Simulation summary

Q: What does r2SCAN+rVV10 give for an F atom (bonded to Si of the surface; one of 3 alike) of reacted ClF3 (split into Cl (on Si) and 3 × F (on Si)) on uncovered (111) face of CoSi$_{2}$ with a terminal silicon–cobalt–silicon trilayer (surface concentration Γ = 0.91 nm⁻²) (remark: other products may be lower)?
A: The r(F_ads–Si_surf) is 1.60 Å and the z − z(top heavy atom of the adsorbate-free surface) is 1.4 Å.